{"formula": "H-covered Si(001)-2×1", "case": "reaction SiH4(g) + H* → SiH3* + H2(g) (exchange with a surface group; the molecule's Si atom gives one of its own H atoms to the leaving group, and takes the surface's) at a surface Si atom, 2.36 nm² cell", "xc": "transition-state theory on r2SCAN+rVV10", "remark": "not checked against measurements", "log10 of the number of barrier crossings per second per free site from the gas at 1 Torr, 400 °C": -11.2, "log10 of the number of barrier crossings per second per free site from the gas at 1 Torr, 600 °C": -7.3, "log10 of the number of barrier crossings per second per free site from the gas at 1 Torr, 800 °C": -4.8, "log10 of the number of barrier crossings per second per free site from the gas at 1 Torr, 1000 °C": -3.0}
{"formula": "amorphous SiO2 with 4.1 OH per nm²", "case": "etch step (*O)3SiF + HF(g) → (*O)2SiF2 + *OH (HF breaking the Si-O back bond, with a neighbouring group of the surface as the proton's relay), at a site where one Si atom starts bonded to F at 1.58, O at 1.60, O at 1.61, O at 1.63 Å, 1.45 nm² cell", "xc": "transition-state theory on rev-vdW-DF2//r2SCAN+rVV10", "remark": "r2SCAN+rVV10 missed its lab check on barriers; one patch of a glass that a learned potential made; one site of one small amorphous model; the reference surface relaxed to a lower form; the surface is metastable, as it has a lower form", "common logarithm of the reaction frequency per free site in s⁻¹ at 25 °C, gas supplied at 1 Torr": -2.4, "common logarithm of the reaction frequency per free site in s⁻¹ at 250 °C, gas supplied at 1 Torr": -0.5, "common logarithm of the reaction frequency per free site in s⁻¹ at 600 °C, gas supplied at 1 Torr": 0.5, "log10 of the kinetic constant in s⁻¹ for the adsorbed molecule passing over the barrier at 25 °C": -0.4, "log10 of the kinetic constant in s⁻¹ for the adsorbed molecule passing over the barrier at 250 °C": 5.0, "log10 of the kinetic constant in s⁻¹ for the adsorbed molecule passing over the barrier at 600 °C": 7.8}